Compound  Case  Functional  Remark  Base-10 logarithm of the Mo(110)-to-hydroxylated-Si3N4 uptake rate ratio at 550 °C
bare Mo(110) vs. β-Si3N4(0001), σ(OH) = 6.0 nm⁻², σ(NH) = 6.0 nm⁻²  initial uptake of MoO2Cl2 after the inhibitor bis(dimethylamino)dimethylsilane (100 Pa; a layer with a one-molecule gap in each cell wherever it stays), at 10 Pa precursor  transition-state theory on rev-vdW-DF2//r²SCAN+rVV10 (no better than guessing on published processes)  this method missed its lab check on sticking probabilities; first steps on ideal surfaces, not a film's selectivity; the slab has a lower form; this approach missed its lab check on selectivity; uptake on Mo(110) is rough  5.5